Simulation summary

Compound & Symmetry & Theory & Remark & Result \\
\hline
Ba3AlSb2O9 & P-3m1 & r2SCAN & metallic, and in good metals electrons carry most of the heat & ratio of bulk to shear moduli (K/G) 1.65; longitudinal sound velocity 6.42 km s⁻¹; shear sound velocity 3.72 km s⁻¹; Debye-averaged speed of sound 4.13 km s⁻¹; characteristic Debye temperature Θ 516 K; lower limit of lattice thermal conductivity 1.4 W m-1 K-1 \\
rhombohedral Mn$_{2}$PdCuSb$_{2}$ & R3m & r2SCAN & - & shear modulus of elasticity 35.1 GPa; Young's modulus E 93.6 GPa; Poisson coefficient 0.33; mass density 7.45 g/cm³; incompressibility K 93.7 GPa; universal anisotropy index A^U 0.55 \\
Ra2CrNpO6 & Fm-3m & r2SCAN+U & - & formation enthalpy -3.01 eV/atom \\
FrI2F & P4/mmm, tetragonal & HSE06 & - & computed bandgap 2.16 eV \\
orthorhombic iron diboride & Pnma & r2SCAN & - & electron DOS effective mass 2.1 m_e; conduction band effective density of states N$_{c}$ at 300 K 7.7e+19 per cm³; gap to the next-higher conduction band 0.00 eV; effective hole mass 0.94 m_e; valence band DOS mass 1.4 m_e; N$_{v}$ at 300 K 4.3e+19 per cm³ \\
tetragonal LaFe$_{2}$Si$_{2}$ & I4/mmm & r2SCAN & - & volume 17.1 Å^3/atom \\
rhombohedral Ca$_{2}$Rh$_{3}$Al & R-3m & r2SCAN & - & ω$_{p}$ 3.87 eV; root mean square (RMS) electron velocity on the Fermi surface 4.97 ×10⁵ m/s; resistivity–mean free path product (ρλ) 17.1 ×10⁻¹⁶ Ω m²; minimum unscreened plasma frequency 3.72 eV; ħω_p (max) 4.17 eV; best-axis ρλ 16.3 ×10⁻¹⁶ Ω m² \\
AgCuCrF6 & C2/c & r2SCAN+U & - & volume 13.7 Å^3/atom \\
monoclinic ordered K$_{0.5}$Na$_{1.5}$PaSe$_{3}$ & C2/m & r2SCAN+rVV10 & - & shortest Pa–Se distance 2.71 Å; shortest Na–Se distance 2.92 Å; shortest K–Se distance 3.16 Å \\
trigonal Sr$_{3}$Mg$_{2}$Au$_{4}$Ga$_{2}$ & P-3m1 & r2SCAN & - & absorption cross section per unit volume of a small sphere in water from 400 to 700 nm 32 μm²/μm³; absorption cross section per unit volume of a small sphere in water from 700 to 1350 nm 5.9 μm²/μm³ \\
tetragonal TlSr$_{2}$MnO$_{5}$ & P4/mmm & r2SCAN+U & - & formation energy relative to the convex hull 41 meV/atom; mass density 6.90 g/cm³; formation energy per atom including spin-orbit coupling -2.272 eV/atom \\
orthorhombic MgI$_{2}$·8H$_{2}$O & Cmce & r2SCAN+rVV10 & - & shortest O–H distance 0.97 Å; shortest Mg–O distance 2.04 Å; shortest H–I distance 2.52 Å \\